When the reaction O-AlH2(NEtMe2)* + NH3 → O-AlH(NH2)(NEtMe2)* + H2 (co-reactant's ligand exchange; following O-H* + AlH3(NEtMe2) → O-AlH2(NEtMe2)* + H2; the grafted Al is bonded to one O of the surface) on α-cristobalite SiO₂(101) at a hydroxyl coverage of 4.9 nm⁻² (one OH per silanol Si) (cell area 1.63 nm²) is calculated with transition-state theory on HSE06-D3(BJ)//r2SCAN+rVV10 (remark: r2SCAN+rVV10 missed its lab check on barriers; a lower path may exist), the log10 of the first-order rate constant in s⁻¹ for barrier crossing from the adsorbed state at 300 °C is 6.4 and the log10 of the first-order rate constant in s⁻¹ for barrier crossing from the adsorbed state at 400 °C is 7.2.
When SiMe3(NHSiMe3) adsorbed on bare wurtzite ZnO(10-10) (molecular adsorption, coverage 0.54 nm⁻²) is calculated with r2SCAN+rVV10 (remark: at best metastable, as a reacted form is lower in r2SCAN+rVV10), the shortest interfacial N-Zn bond, adsorbate N to substrate Zn is 2.13 Å, the N-H(ads)···O hydrogen bond length (shortest, H···O) is 1.95 Å, the maximum adsorption-induced Si–N bond length change is 0.073 Å, the maximum adsorption-induced N–H bond length change is 0.031 Å and the maximum adsorption-induced Si–C bond length change is -0.010 Å.
We ran r2SCAN meta-GGA on polar orthorhombic (Pca21) Hf0.25Zr0.75O2 with Si on 3.12% of the cation sites (stress-free, one quasi-random Zr24Hf7SiO64 cell, single domain, axis 1 the long one and 3 along the polarization as counted from fluorite) (remark: not checked against measurements) and found that its d33 is -2.3 pm/V, its d31 is -5.7 pm/V, its d32 is -2.4 pm/V, its d15 is -7.1 pm/V, its d24 is 11.3 pm/V and its d33,f of a substrate-clamped film along the c axis is -4.36 pm/V.
We ran HSE06 hybrid DFT on H interstitial near the amorphous HfO₂/amorphous SiO₂ interface (0.8 Å from interface 1 in a-HfO₂, bonded to 1 O for q = +1 and to 2 Hf for q = -1) (remark: one site in one model; a metastable level; the H stays a proton, with its electrons on the stack's own atoms; this method missed its lab check) and found that its (0/-1) charge transition level above the a-SiO₂ VBM is 3.26 eV and its conduction band minimum of amorphous SiO₂ minus the (0/-1) charge transition level is 4.22 eV.
When Al(CH3)2F adsorbed on Al-terminated D023-ZrAl3(110) is calculated with rev-vdW-DF2 (remark: this method missed its lab check on binding energies; some starts fell apart, so it may be short-lived), the harmonic Gibbs free energy of adsorption at 10 Pa and 200 °C is -0.13 eV, the harmonic Gibbs free energy of adsorption at 10 Pa and 300 °C is 0.15 eV and the harmonic Gibbs free energy of adsorption at 10 Pa and 400 °C is 0.43 eV.
We ran rev-vdW-DF2 on the reaction CH3C(O)2CHC(CH3)O* → acac* + O* on Pt(111) (acac: acetylacetonate) (remark: not checked against measurements) and found that its ΔrE for separately adsorbed species is -0.24 eV.
When a Hf atom (in C4H12HfN2; bonded to 2 N, and to 3 O of the surface) of the adsorbed product of the step Hf(NMe2)3* → Hf(NMe2)2* + NMe2* (earlier: Hf(NMe2)4 dissociates at its bond to NMe2) on bare m-HfO₂(-111) surface (surface concentration Γ = 0.76 nm⁻²) is calculated with r2SCAN on r2SCAN+rVV10 geometries (remark: the product may have lower forms), the ground-state QTAIM charge of Hf is 2.43 e, the q_Bader(Hf) with the core hole (hole charge included) is 2.49 e and the adsorbate's uptake of Bader electrons in response to core ionisation (overstates the charge transfer) is 0.46.
When the band of the rock of CH3 bonded to N (mixed with the antisymmetric N-C stretch of CH3 bonded to N; the lower in wavenumber of 2 such; 10 modes per cell) at the reacting site after the step N-H* + Hf(NMe2)4 → N-Hf(NMe2)3* + HNMe2 on β-Si3N4(0001) with 6.0 NH2 and 6.0 NH per nm² (1.5 nm² cell) is calculated with DFT (PBEsol) (remark: not checked against measurements; the product may have lower forms; rough, from few k-points), the per-cell infrared absorption intensity summed over x and y in the surface plane is 84 km/mol.
We ran HSE06 (partly with r2SCAN force constants) + T-matrix on boron-site tungsten in c-BN (q = +1, 2 unpaired spins) (remark: not checked against measurements; the defect's scattering is probably a little low; a charged defect's resonance can depend on the cell's size; leaves out scattering by the defect's spin or reorientation; from a small supercell, whose images affect the defect strongly) and found that its f_res,min from the phonon scattering phase shifts, sharp or broad resonance is 3.5 THz.
When a Cl atom (bonded to In of the surface; accepting an H bond from O) of reacted HCl (split into Cl (on In) and H (on O)) on hydroxylated bixbyite In2O3(111), with 3.4 bridging OH per nm² (coverage 0.56 per nm²) is calculated with r2SCAN+rVV10 (remark: other products may be lower), the distance from adsorbate Cl to the bonded surface In atom is 2.67 Å, the H···A contact length of the accepted hydrogen bond (D = O) is 2.14 Å and the height relative to the topmost heavy atom of the surface before adsorption is 0.6 Å.
We ran r2SCAN+rVV10 on interstitial C in Bi3SbTe6 [R-3m] (an ordered alloy) and found that its Bader charge of the C atom in charge state +4 is -1.00 e, its Bader charge of the C atom in charge state +1 is -1.09 e and its Bader charge of the C atom in charge state -2 is -1.28 e.
When gaseous AlBrI2 (name: bromodiiodoaluminium) is calculated with binary-encounter-Bethe (BEB) theory on G0W0 levels//ωB97X-D3(BJ) (remark: this method missed its lab check), the maximum total electron-impact ionization cross section is 17.8 Å².
When an S vacancy with added 2 H near the interface of amorphous HfO2 on monolayer WS2 (1.5 Å into the monolayer WS2 from interface 1) is calculated with HISS (remark: one site in one model; one charge is only metastable; its depth differs with its charge; the same calculation in HSE06 missed its lab check), the trap energy above the valence band of 1L WS₂, 0/-1 transition is 2.26 eV.
When a C atom (bonded to 3 H and N; one of 8 alike) of intact adsorbed Hf(NMe2)4 on AlN(10-10) with coadsorbed NH₂ and H, one on each first-layer Al and N atom, respectively (surface concentration Γ = 1.08 nm⁻²) is calculated with PBEsol ΔSCF on r2SCAN+rVV10 geometries (remark: its lab check passed, but had no case like this), the C 1s BE (vs. E_vac of the adsorbate-free surface, one-point calibration to experiment) is 289.42 eV.
We ran RPBE + harmonic transition-state theory on rescaled r2SCAN geometries and vibrations on an additional S atom in a-Ti₃₅Al₁₅N₅₀ (over-barrier hopping only, averaged over simulation cells) (remark: not checked against measurements; a site's energy may be too low, if the glass itself settled; the glass itself settled at a saddle, which makes this unsure; a most stable site has a host atom moved to another place, and a lower one may have been missed; an unconverged hop may be higher; the glass itself settled at a site, which makes this unsure; one hop may have a higher saddle; mostly host atoms move at a saddle, so the prefactor is poor; for H in metallic glasses such barriers are mostly above the measured ones; a learned potential made the glass; may be off by several orders of magnitude) and found that its log₁₀(D/m² s⁻¹) at 25 °C is -77.0, its log₁₀(D/m² s⁻¹) at 100 °C is -62.9 and its log₁₀(D/m² s⁻¹) at 400 °C is -37.9.
We ran r2SCAN ΔSCF on an O atom (neighbours Ga at 1.88 Å (which has 5 O), In at 2.11 Å (6 O), In at 2.11 Å (6 O); 3.14 Å from the defect) at interstitial H (charge -1; as H on metal; nearest metals In at 1.8 Å, Ga at 2.5 Å, Ga at 2.8 Å, Ga at 2.9 Å and Ga at 3.0 Å) in amorphous indium gallium oxide with an atomic In:Ga ratio of 2:1 (remark: not checked against measurements; a learned potential made the glass; usually not the lowest form at this charge; includes a lasting rearrangement of the glass; without the cell's charged background, about 0.2 eV higher per unit of positive charge) and found that its O 1s chemical shift in binding energy, referenced to the average of all O sites in the defect-free film is -0.44 eV.